{"formula": "cubic Ag2O", "case": "-1.6% biaxial strain in the (001) plane", "xc": "PBEsol", "elastic strain energy [meV/atom]": 0.178, "average in-plane stress (tensile positive) [GPa]": -0.100}
{"formula": "anti-Ruddlesden–Popper Bi2Ca4O", "case": "-1.5% uniaxial strain along [001]", "xc": "PBE+D3(BJ)", "elastic strain energy [meV/atom]": 1.516, "uniaxial stress (+ tensile, − compressive) [GPa]": -1.257}
{"formula": "SnSiS2Se2", "case": "2D form, +3% biaxial strain in its plane", "xc": "r2SCAN", "elastic strain energy [meV/atom]": 21.30, "mean normal membrane stress (tension positive) [N/m]": 2.902}
{"formula": "InGaAlSb3", "sg": "P3m1", "case": "+2.25% uniaxial strain along [1-100]", "xc": "PW91", "elastic strain energy [meV/atom]": 3.217, "uniaxial stress (+ tensile, − compressive) [GPa]": 1.433}
{"formula": "Ni-Sn-Bi compound Ni3Sn2Bi2", "sg": "No. 12", "case": "-0.75% biaxial strain in the (001) plane", "xc": "PET-OMat-S (machine-learned potential)", "elastic strain energy [meV/atom]": 0.786, "average in-plane stress (tensile positive) [GPa]": -0.866}
{"formula": "thorium oxide (ThO2)", "sg": "No. 225", "case": "+1% biaxial strain in the (001) plane", "xc": "r2SCAN", "elastic strain energy [meV/atom]": 3.759, "average in-plane stress (tensile positive) [GPa]": 4.074}
{"formula": "Cd2Zn6S6TeSe", "sg": "Pm", "case": "+1% biaxial strain in the (100) plane", "xc": "PET-OMAD-S (machine-learned potential)", "elastic strain energy [meV/atom]": 1.628, "average in-plane stress (tensile positive) [GPa]": 1.166}
{"formula": "silver indium iron telluride (AgInFe2Te4)", "sg": "No. 121", "case": "+1.5% biaxial strain in the (001) plane", "xc": "MACE-MPA-0 (machine-learned potential)", "elastic strain energy [meV/atom]": 1.906, "average in-plane stress (tensile positive) [GPa]": 0.655}